Task: estimate the r2SCAN result for orthorhombic TiGeO4(010) [Cmmm, orthorhombic] (film thickness 16.1 Å).
Answer: surface energy 1.15 J/m²

Q: What does SevenNet-0 (machine-learned potential) give for monoclinic NaBiO2(001) [P2_1/m, monoclinic] (film thickness 12.9 Å) (remark: doubtful: the cells may differ in a second way, such as a distortion that only some of them made, so their differences needn't come from the stated change)?
A: The surface energy is -0.46 J/m².

Q: What does PW91 give for the (110) surface of TeSe [P4/mmm] (14.3 Å film) (remark: doubtful: it includes the strain energy of another functional's geometry)?
A: The surface energy is 0.12 J/m².

Task: estimate the PBE result for the (0001) surface of C40 TaSi2 [P6222] (6.6 Å film).
Answer: surface energy 2.34 J/m²

Q: What does PBE+rVV10L give for the (11-20) surface of beta-MoB2 [R-3m] (9.1 Å film) (remark: doubtful: it includes the strain energy of another functional's geometry)?
A: The surface energy is 3.41 J/m².

Q: What does SevenNet-0+D3(BJ) (machine-learned potential) give for the (0001) surface of SnO2 [P3121] (12.5 Å film)?
A: The surface energy is 0.68 J/m².

Q: What does PET-MAD-S 1.6 (machine-learned potential) give for orthorhombic Pt2GeSi(010) [Pmc2_1, orthorhombic] (film thickness 17.9 Å)?
A: The surface energy is 1.78 J/m².

Task: estimate the SevenNet-l3i5 (machine-learned potential) result for trigonal PtCu2(11-20) [P-3m1, trigonal] (film thickness 4.0 Å).
Answer: surface energy 1.98 J/m²

Task: estimate the PBE result for hexagonal PbZnSSe(10-10) [P6_3mc, hexagonal] (film thickness 6.8 Å).
Answer: surface energy 0.09 J/m²

Q: What does r2SCAN give for monoclinic Sb4S3Te3(010) [C2/m, monoclinic] (film thickness 8.1 Å) (remark: doubtful: it includes the strain energy of another functional's geometry)?
A: The surface energy is 0.12 J/m².

Q: What does LDA give for orthorhombic SnSeS(110) [Imma, orthorhombic] (film thickness 10.8 Å) (remark: doubtful: it includes the strain energy of another functional's geometry)?
A: The surface energy is 0.43 J/m².

Experimentally, the (110) surface of GaP (F-43m) has a surface energy of 1.9 J/m² (zinc-blende, (110) face).
Task: estimate the PBE result for the (110) surface of zinc-blende GaP [F-43m] (7.8 Å film).
Answer: surface energy 0.74 J/m²

Task: estimate the PBE result for the (11-20) surface of Si2CGe [P3m1] (3.4 Å film) (remark: doubtful: it includes the strain energy of another functional's geometry).
Answer: surface energy 0.34 J/m²

Q: What does MS2 give for trigonal InGaAlP3(11-20) [P3m1, trigonal] (film thickness 7.9 Å) (remark: doubtful: it includes the strain energy of another functional's geometry)?
A: The surface energy is 0.79 J/m².

Experiment gives MgO (phase not stated) a surface energy of 1.2 J/m² (single crystal, 77 K, approximate mean effective surface energy to initiate cleavage, pre-cracked and tested at -196 C, double-cantilever beam cleavage).
Q: What does r2SCAN give for B4 magnesium monoxide(10-10) (film thickness 8.6 Å) (remark: doubtful: it includes the strain energy of another functional's geometry)?
A: The surface energy is 1.49 J/m².

Task: estimate the PET-OMat-S (machine-learned potential) result for orthorhombic ZrTiSi4(010) [Pmmn, orthorhombic] (film thickness 3.6 Å).
Answer: surface energy 1.53 J/m²

Q: What does r2SCAN give for wurtzite zinc monosulfide(10-10) (film thickness 6.6 Å)?
A: The surface energy is 0.48 J/m².

Q: What does PET-MAD-S 1.6+D3(BJ) (machine-learned potential) give for the (010) surface of GaAlAs2 [Cm] (4.0 Å film)?
A: The surface energy is 0.73 J/m².

Q: What does r2SCAN give for the (11-20) surface of AuAgIn [R3m] (4.7 Å film) (remark: doubtful: it includes the strain energy of another functional's geometry)?
A: The surface energy is 0.67 J/m².

Task: estimate the RPBE result for monoclinic PtAu3(010) [C2/m, monoclinic] (film thickness 5.7 Å) (remark: doubtful: it includes the strain energy of another functional's geometry).
Answer: surface energy 1.19 J/m²

Q: What does EAM (force field) give for the (10-10) surface of NiAl [R-3m] (5.5 Å film)?
A: The surface energy is 1.79 J/m².

Q: What does PBEsol give for L12 Pd3Fe(111) (film thickness 6.6 Å)?
A: The surface energy is 1.77 J/m².

Task: estimate the PBEsol result for monoclinic FeNi2(001) [P2/m, monoclinic] (film thickness 6.0 Å).
Answer: surface energy 2.47 J/m²

Task: estimate the PET-MAD-S 1.6 (machine-learned potential) result for cubic YSn3(111) [Pm-3m, cubic] (film thickness 10.6 Å).
Answer: surface energy 0.45 J/m²

Task: estimate the PBEsol result for trigonal InGaSb2(11-20) [P3m1, trigonal] (film thickness 6.7 Å).
Answer: surface energy 0.43 J/m²

Q: What does r2SCAN give for the (110) surface of tetragonal SiS2 [I-42d] (13.3 Å film)?
A: The surface energy is 0.67 J/m².

Task: estimate the PET-MAD-S 1.6 (machine-learned potential) result for the (010) surface of CuAu [C2/m] (13.7 Å film).
Answer: surface energy 1.32 J/m²

Q: What does PBE give for β-GaAlO3(100) (film thickness 5.8 Å) (remark: doubtful: it includes the strain energy of another functional's geometry)?
A: The surface energy is 0.56 J/m².

Q: What does PBEsol give for rocksalt scandium monoantimonide(001) [Fm-3m, cubic] (film thickness 8.8 Å) (remark: doubtful: it includes the strain energy of another functional's geometry)?
A: The surface energy is 0.68 J/m².

Q: What does MEAM (force field) give for cubic MnFe(110) [Pm-3m, cubic] (film thickness 5.9 Å)?
A: The surface energy is 1.86 J/m².

Task: estimate the PET-MAD-S 1.6 (machine-learned potential) result for monoclinic Ir2B3(100) [C2/m, monoclinic] (film thickness 15.7 Å).
Answer: surface energy 1.36 J/m²

Task: estimate the LDA result for tetragonal SnCd2Te3(100) [I4/mmm, tetragonal] (film thickness 8.8 Å) (remark: doubtful: it includes the strain energy of another functional's geometry).
Answer: surface energy 0.40 J/m²